Calculated properties

## clean ruthenium (0001) surface, H2O adsorbed on a full inhibitor layer of bis(dimethylamino)dimethylsilane (bound by SiMe2(NMe2)2 → SiC6H17N2* + ½ H2; 1.9 per nm²), lateral cell area 1.57 nm², under 10 Pa of gas
transition-state theory on rev-vdW-DF2//r²SCAN+rVV10 results
remark: r2SCAN+rVV10 missed its lab check on layers' densities and losses; the reference surface relaxed to a lower form
log10 of the fractional coverage of physisorbed or chemisorbed intact molecules in equilibrium with the gas at 250 °C, not counting reactions: -7.9

## amorphous SiO2 with 4.1 OH per nm², tetrakis(ethylmethylamido)hafnium adsorbed, 1.45 nm² cell, gas at 10 Pa
transition-state theory on optB88-vdW//r²SCAN+rVV10 results
remark: not checked against measurements; one patch of a glass that a learned potential made; the slab has a lower form
log10 of the fractional coverage of physisorbed or chemisorbed intact molecules in equilibrium with the gas at 250 °C, not counting reactions: -2.5